Task: estimate the r²SCAN+rVV10 result for the reaction Si-H + H2S → Si-SH + H2 of one molecule with one Si-H bond in hydrogenated amorphous SiCN with 39 atomic percent hydrogen (simulated as Si36N22C28H54) (at one 1.5 Å bond picked for a low product, with the attacked Si bonded to 1 H, 1 N and 2 C, and the leaving H to 1 Si, in the product) (remark: the glass is a bond-switching model).
Answer: d(Si–S) between the attacked atom and the S from the molecule 2.18 Å

Task: estimate the r²SCAN+rVV10 result for the reaction Si-H + H2S → Si-SH + H2 of one molecule with one Si-H bond in amorphous SiN:H containing 20 at.% hydrogen (modeled as Si44N62H26) (at one 1.47 Å bond picked for a low transition state, with the attacked Si bonded to 1 H and 3 N, and the leaving H to 1 Si, in the product) (remark: the glass is a bond-switching model).
Answer: d(Si–S) between the attacked atom and the S from the molecule 2.13 Å